At the r2SCAN level, Mn4P6N12S (I-43m) shows a mean on site force constant (Mn) of 145 N/m, a mean on site force constant (P) of 765 N/m, a mean on site force constant (N) of 445 N/m and a mean on site force constant (S) of 131 N/m.

At the r2SCAN+rVV10 level, O3 S1 (P21/c) shows a mean on site force constant (S) of 1218 N/m and a mean on site force constant (O) of 411 N/m.

According to r2SCAN, LiHC2O2 (P-1) has a mean on site force constant (Li) of 69 N/m, a mean on site force constant (H) of 226 N/m, a mean on site force constant (C) of 840 N/m and a mean on site force constant (O) of 415 N/m.

According to r2SCAN+U, Co2 O8 Sr1 V2 (I41cd) has a mean on site force constant (Sr) of 67 N/m, a mean on site force constant (Co) of 172 N/m, a mean on site force constant (V) of 771 N/m and a mean on site force constant (O) of 231 N/m.

According to r2SCAN, Bi3 F1 O4 (P2/c) has a mean on site force constant (Bi) of 242 N/m, a mean on site force constant (O) of 162 N/m and a mean on site force constant (F) of 34 N/m.

According to r2SCAN, Pd1 Sn1 (Pnma) has a mean on site force constant (Pd) of 103 N/m and a mean on site force constant (Sn) of 123 N/m.

At the r2SCAN level, As1 Cl1 Nb1 O5 Rb1 (P4/nmm) shows a mean on site force constant (Rb) of 24 N/m, a mean on site force constant (Nb) of 561 N/m, a mean on site force constant (As) of 786 N/m, a mean on site force constant (O) of 278 N/m and a mean on site force constant (Cl) of 50 N/m.

At the r2SCAN+rVV10 level, Pb1 Pu1 Rb2 Se4 (P2/m) shows a mean on site force constant (Rb) of 33 N/m, a mean on site force constant (Pb) of 53 N/m, a mean on site force constant (Pu) of 151 N/m and a mean on site force constant (Se) of 69 N/m.

At the r2SCAN+U level, CoVO4 (Cmcm) shows a mean on site force constant (Co) of 442 N/m, a mean on site force constant (V) of 741 N/m and a mean on site force constant (O) of 283 N/m.

According to r2SCAN, In1 O3 Sc1 (P63/mmc) has a mean on site force constant (Sc) of 327 N/m, a mean on site force constant (In) of 211 N/m and a mean on site force constant (O) of 185 N/m.

At the r2SCAN+rVV10 level, La3MnS6 (Cmc21) shows a mean on site force constant (La) of 115 N/m, a mean on site force constant (Mn) of 153 N/m and a mean on site force constant (S) of 88 N/m.

According to r2SCAN, C6 Cs2 N9 Na1 (P63/m) has a mean on site force constant (Cs) of 26 N/m, a mean on site force constant (Na) of 50 N/m, a mean on site force constant (C) of 926 N/m and a mean on site force constant (N) of 601 N/m.

At the r2SCAN+U level, F6 Li1 Mn1 V1 (P42nm) shows a mean on site force constant (Li) of 40 N/m, a mean on site force constant (Mn) of 170 N/m, a mean on site force constant (V) of 406 N/m and a mean on site force constant (F) of 112 N/m.

According to r2SCAN, NaCaVO4 (Cmcm) has a mean on site force constant (Na) of 49 N/m, a mean on site force constant (Ca) of 130 N/m, a mean on site force constant (V) of 825 N/m and a mean on site force constant (O) of 233 N/m.

At the r2SCAN level, Bi1 Ca1 O6 Sr1 Y1 (P-1) shows a mean on site force constant (Sr) of 123 N/m, a mean on site force constant (Ca) of 99 N/m, a mean on site force constant (Y) of 245 N/m, a mean on site force constant (Bi) of 484 N/m and a mean on site force constant (O) of 155 N/m.

At the r2SCAN level, Fe1 Ge2 La6 S14 (P3) shows a mean on site force constant (La) of 114 N/m, a mean on site force constant (Fe) of 59 N/m, a mean on site force constant (Ge) of 268 N/m and a mean on site force constant (S) of 113 N/m.

At the r2SCAN+U+rVV10 level, saltonseaite (K3NaMnCl6) shows a mean on site force constant (K) of 32 N/m, a mean on site force constant (Na) of 36 N/m, a mean on site force constant (Mn) of 93 N/m and a mean on site force constant (Cl) of 50 N/m.

According to r2SCAN, ordered NiGe0.25Si0.75 (P21/m) has a mean on site force constant (Ni) of 166 N/m, a mean on site force constant (Ge) of 174 N/m and a mean on site force constant (Si) of 165 N/m.

According to r2SCAN+rVV10, In2 Te4 Zn1 (I-4) has a mean on site force constant (Zn) of 80 N/m, a mean on site force constant (In) of 116 N/m and a mean on site force constant (Te) of 102 N/m.

According to r2SCAN, Fe1 N1 (F-43m) has a mean on site force constant (Fe) of 236 N/m and a mean on site force constant (N) of 222 N/m.

At the r2SCAN level, O2 Y1 (P-1) shows a mean on site force constant (Y) of 232 N/m and a mean on site force constant (O) of 196 N/m.

At the r2SCAN level, AuRhO2 (P63/mmc) shows a mean on site force constant (Au) of 172 N/m, a mean on site force constant (Rh) of 507 N/m and a mean on site force constant (O) of 271 N/m.

According to r2SCAN, Cl1 Gd1 H2 O2 (P21/m) has a mean on site force constant (Gd) of 203 N/m, a mean on site force constant (O) of 376 N/m, a mean on site force constant (H) of 279 N/m and a mean on site force constant (Cl) of 58 N/m.

At the r2SCAN level, D023-ZrGa3 shows a mean on site force constant (Zr) of 188 N/m and a mean on site force constant (Ga) of 95 N/m.

According to r2SCAN, NaAsS2 (P21/c) has a mean on site force constant (Na) of 32 N/m, a mean on site force constant (As) of 179 N/m and a mean on site force constant (S) of 110 N/m.

At the r2SCAN level, K2NiF4-type Ca2SiO4 (I4/mmm) shows a mean on site force constant (Ca) of 152 N/m, a mean on site force constant (Si) of 439 N/m and a mean on site force constant (O) of 237 N/m.

At the r2SCAN level, Nd3 O12 Sb5 (I-43m) shows a mean on site force constant (Nd) of 224 N/m, a mean on site force constant (Sb) of 308 N/m and a mean on site force constant (O) of 176 N/m.

According to r2SCAN+rVV10, Ge1 Mg2 Se4 (I-42m) has a mean on site force constant (Mg) of 96 N/m, a mean on site force constant (Ge) of 227 N/m and a mean on site force constant (Se) of 122 N/m.

According to r2SCAN, Al1 N1 (Fm-3m) has a mean on site force constant (Al) of 283 N/m and a mean on site force constant (N) of 312 N/m.

At the r2SCAN level, B1 Ba1 O4 Sb1 (Pnma) shows a mean on site force constant (Ba) of 90 N/m, a mean on site force constant (Sb) of 328 N/m, a mean on site force constant (B) of 629 N/m and a mean on site force constant (O) of 273 N/m.

According to r2SCAN+U, Ca1 Cr1 F6 Li1 (P-31c) has a mean on site force constant (Li) of 57 N/m, a mean on site force constant (Ca) of 141 N/m, a mean on site force constant (Cr) of 481 N/m and a mean on site force constant (F) of 125 N/m.

According to r2SCAN+rVV10, Ge1 Se1 Te1 (P1) has a mean on site force constant (Ge) of 177 N/m, a mean on site force constant (Te) of 101 N/m and a mean on site force constant (Se) of 105 N/m.